LaCu2Sb2O4S2 (I4/mmm) / r²SCAN+rVV10 / abs(CQ) for S 7.08 MHz / highest pure quadrupole resonance frequency of sulfur 3.54 MHz
Sr2MnMoN4 (Pmmn) / DFT-r2SCAN / abs(CQ) for Mn 26.9 MHz / highest pure quadrupole resonance frequency of manganese 7.78 MHz / Vzz(Mo) -10.1 ×10²¹ V/m² / molybdenum electric field gradient (EFG) asymmetry parameter 0.03 / abs(CQ) for Mo 5.39 MHz / highest pure quadrupole resonance frequency of molybdenum 1.62 MHz
tetragonal ZrTaCo2Ir2Zn2 (P-4m2) / DFT-r2SCAN / average volume per atom 14.5 Å³ per atom
monoclinic K2PdF4 (C2/m) / DFT-r2SCAN / mean K Bader volume 18.6 Å^3 / mean Pd Bader volume 21.4 Å^3 / mean F Bader volume 15.3 Å^3